With r2SCAN+SOC, we obtain for Al on the In site in InAuHf (P-6m2, No. 187) (on 1 of 12 sublattice sites) (remark: doubtful) a density of states within about 0.4 eV of the Fermi energy of 0.446 states/eV per atom.

With DFT-PBEsol, we obtain for a neutral La vacancy (next to 4 Cl and 2 In) in InLa4Cl5 (P-1, No. 2) (calculated in a cell of 30 atoms) a density of states within about 0.4 eV of the Fermi energy of 0.531 states/eV per atom.